Within SevenNet-0 (machine-learned potential), Ag3SeF [No. 146] is found to have a volume per atom of 21.4 A^3/atom.
Within r²SCAN, LiCdInSe3 [No. 1] is found to have a volume per atom of 27.1 A^3/atom.